First-principles data

- gas-phase ion-pair formation e⁻ + Fe(CO)4(OH2) → Fe(CO)3(OH2)⁻ (as loosely held pieces) + CO⁺ + e⁻: ωB97M-V//ωB97X-D3(BJ) (remark: not checked against measurements; the double hybrid and the other functionals disagree; a ground state's spin is unsure) thermodynamic threshold (T = 0 K) 14.14 eV
- gas-phase dissociative attachment (e + SnCl2(OH2) → Cl + SnCl(OH2)⁻, anion made up of weakly associated fragments): ωB97M-V//ωB97X-D3(BJ) (remark: not checked against measurements) thermodynamic threshold (T = 0 K) 2.88 eV
- the gas-phase ion-pair formation e⁻ + CF3OCF=CF2 → CF2CFO⁻ + CF3⁺ + e⁻, parent molecule: perfluoro(methyl vinyl ether): r2SCAN-D4//ωB97X-D3(BJ) (remark: not checked against measurements) thermodynamic threshold (T = 0 K) 9.19 eV
- Mn(CO)3⁺ + OH + 2e⁻ channel in electron ionization of gas-phase Mn(OH)(CO)3: B2GP-PLYP-D3(BJ)//ωB97X-D3(BJ) (remark: not checked against measurements) thermodynamic threshold (T = 0 K) 11.64 eV
- electron-induced loss of a singly charged fluorine cation from gas-phase HOF leaving neutral OH and 2 free electrons: r2SCAN-D4//ωB97X-D3(BJ) (remark: not checked against measurements) thermodynamic threshold (T = 0 K) 19.52 eV
- gas-phase dissociative electron attachment e⁻ + RuMe → Ru⁻ + CH3: PBE0-D3(BJ)//ωB97X-D3(BJ) (remark: not checked against measurements; an atom's spin-orbit lowering may be too small) thermodynamic threshold (T = 0 K) 1.45 eV
- the gas-phase dissociative electron attachment e⁻ + NiOI → NiI + O⁻: ωB97M-V//ωB97X-D3(BJ) (remark: not checked against measurements; unsure, as CCSD(T) disagrees) thermodynamic threshold (T = 0 K) 1.49 eV
- gas-phase dissociative electron attachment e⁻ + SiF2(OMe) → SiF2⁻ + OCH3: ωB97M-V//ωB97X-D3(BJ) (remark: not checked against measurements) thermodynamic threshold (T = 0 K) 2.41 eV
- formation of the NO2⁺/O⁻ ion pair in electron collisions with free NO3 molecules, parent molecule: the neutral radical of the nitrato ligand: CCSD(T)//ωB97X-D3(BJ) (remark: not checked against measurements) thermodynamic threshold (T = 0 K) 10.11 eV
- gas-phase dissociative electron attachment e⁻ + GeMe2(vinyl) → GeMe(vinyl) + CH3⁻: ωB97M-V//ωB97X-D3(BJ) (remark: not checked against measurements) thermodynamic threshold (T = 0 K) 1.89 eV
- gas-phase dissociative ionization e⁻ + c-C4H6F2 → C4H5F2 (SMILES FC1(F)[CH]CC1) + H⁺ + 2 e⁻, parent molecule: 1,1-difluorocyclobutane: ωB97M-V//ωB97X-D3(BJ) thermodynamic threshold (T = 0 K) 17.74 eV
- gas-phase dissociative electron attachment e⁻ + Te(SiMe3)2 → Te(SiMe3)⁻ + SiMe3: ωB97M-V//ωB97X-D3(BJ) (remark: not checked against measurements) thermodynamic threshold (T = 0 K) 0.85 eV
- gas-phase dissociative ionization e⁻ + Rh(OMe)2 → Rh(OMe) + OCH3⁺ (rearranged) + 2 e⁻: PBE0-D3(BJ)//ωB97X-D3(BJ) (remark: not checked against measurements) thermodynamic threshold (T = 0 K) 10.35 eV
- loss of Br⁻ from TaOBr2 on gas-phase electron attachment to leave neutral TaOBr: ωB97M-V//ωB97X-D3(BJ) (remark: not checked against measurements; a ground state's spin is unsure) thermodynamic threshold (T = 0 K) 1.30 eV
- the gas-phase dissociative ionization e⁻ + AsCl2(OEt) → AsCl2 + OEt⁺ (rearranged) + 2 e⁻: B2GP-PLYP-D3(BJ)//ωB97X-D3(BJ) (remark: not checked against measurements) thermodynamic threshold (T = 0 K) 9.52 eV
- ion-pair production in the gas phase (e + SbCl2(NCO) → SbCl2⁺ + NCO⁻ + e): B2GP-PLYP-D3(BJ)//ωB97X-D3(BJ) (remark: not checked against measurements) thermodynamic threshold (T = 0 K) 8.15 eV